formula & system & functional & remark & ⁷³Ge quadrupolar coupling constant [MHz] & atomic spin population (Voronoi partitioning) [electrons] \\
\hline
quartz-type GeO$_2$ & defect pair of the H interstitial and a Hf-on-Ge substitution (H$_{i}$–Hf$_{Ge}$), charge 0, spin 1/2, about C1 symmetry, nucleus: Ge with 4 O at 1.76 to 2.18 Å, with the most spin & r²SCAN on HSE06 geometries & this charge is never the stable one & 24.4 & 0.412 \\